Calculated properties

crystal	method	lowest-energy charge state for a mid-gap Fermi level [e]	sole thermodynamically stable charge [e]
Se_S in free-standing monolayer penta-PdS₂	hybrid DFT (HSE06)	0.00	0.00